DFT results

RPBE predicts that the C–vacancy complex (C_i–Va_Ru) in Ru2Si (space group Pnma) (vacancy on the 4c Ru site whose nearest neighbor is Si at 2.44 Å, in another hole beside the vacant site) (remark: not checked against measurements) has a formation energy relative to that of another arrangement of the same pair of -0.21 eV, a formation energy relative to the most stable C site in the extreme Ru-rich limit, where a native defect has zero formation energy of 1.08 eV, a formation energy relative to the most stable C site in the extreme Si-rich limit, where a native defect has zero formation energy of 0.43 eV and a formation energy above that of the most favorable C site, for chemical potentials at the middle of their allowed range of 0.76 eV.